Computed values

With TASK, we obtain for Ga_As near the HfO2/GaAs(110) interface (5.2 Å into the GaAs from interface 1, the upper (110) face of GaAs against HfO2, at a site bonded to 4 Ga) (remark: one site in one model; shallow levels aren't counted) a most stable defect charge state with the Fermi energy at the valence-band maximum of GaAs of 0.00 e and a lowest-energy charge state with the Fermi level at the GaAs CBM of -2 e.
Calculations on an H interstitial near the interface of fully strained Al0.25Ga0.75As on GaAs(001) (2.8 Å into the Al0.25Ga0.75As from interface 1, bonded to 1 As + 1 Ga at charge +1, bonded to 1 Al at charge -1) with HSE06 (remark: one site in one model; shallow levels aren't counted; its depth differs with its charge) yield a most stable defect charge state with the Fermi energy at the valence-band maximum of GaAs of 1 e and a lowest-energy charge state with the Fermi level at the GaAs CBM of -1 e.
Calculations on interstitial H near the interface of Al2O3 on As-terminated GaAs(001) (7.3 Å into the GaAs from interface 2, the lower As-terminated (001) face of GaAs against Al2O3, bonded to 1 As + 1 Ga at charge +1, bonded to 1 Ga at charge -1) with HISS (remark: one site in one model; shallow levels aren't counted; its depth differs with its charge) yield a most stable defect charge state with the Fermi energy at the valence-band maximum of GaAs of 1 e and a lowest-energy charge state with the Fermi level at the GaAs CBM of -1 e.